DFT results

Formula & Space group & System & Functional & Remark & Result \\
\hline
titanium niobium aluminum carbide (TiNbAlC) & No. 164 & N-on-C substitution (next to 6 Nb), dopant: N, 25% & GGA-PBE & - & density of states within about 0.4 eV of the Fermi level 0.369 states/eV per atom \\
hafnium vanadium boride (HfVB₄) & No. 71 & - & AM05 & - & density of states within about 0.4 eV of the Fermi level 0.350 states/eV per atom \\
thorium ruthenium germanide (ThRu₂Ge₂) & No. 139 & neutral Ru on the Th site, supercell of 25 atoms & GGA-PBEsol & - & density of states within about 0.4 eV of the Fermi level 0.537 states/eV per atom \\
cubic Laves phase ZrMo₂ & - & Hf-on-Zr substitution, dopant: Hf, 25% & GGA-PBEsol & - & density of states within about 0.4 eV of the Fermi level 0.613 states/eV per atom \\
α′-Ag₃In & - & - & vdW-DF-C09 & - & density of states within about 0.4 eV of the Fermi level 0.307 states/eV per atom \\
C1 Ge1 Se1 Zn1 & No. 160 & Cl-on-Se substitution, 1/7 substitution & PBE+D3 & doubtful & density of states within about 0.4 eV of the Fermi level 0.119 states/eV per atom \\
D0a TaNi₃ & - & Hf-on-Ta substitution, 1/8 substitution & GGA-PBE & - & density of states within about 0.4 eV of the Fermi level 0.635 states/eV per atom \\
Hf2TiCN2 & I4mm & W substituting for Ti, 1 in 5 & GGA-PBEsol & - & density of states within about 0.4 eV of the Fermi level 0.304 states/eV per atom \\
tin germanide (SnGe) & No. 216 & Ga-on-Sn substitution, 1/16 substitution & r²SCAN & doubtful & density of states within about 0.4 eV of the Fermi level 0.117 states/eV per atom \\
cobalt nickel fluoride (CoNiF₄) & No. 65 & - & LDA & - & density of states within about 0.4 eV of the Fermi level 0.841 states/eV per atom; spin polarisation near the Fermi level -53.88 %; largest spin moment on one atom 2.541 μB \\
Hf-Zr-Sn compound Hf₃Zr₂Sn & No. 25 & Pb-on-Sn substitution, dopant: Pb, 12.5% & GGA-PBEsol & - & density of states within about 0.4 eV of the Fermi level 0.941 states/eV per atom \\
Bi-Pd compound BiPd & No. 194 & - & SCAN & - & density of states within about 0.4 eV of the Fermi level 0.472 states/eV per atom \\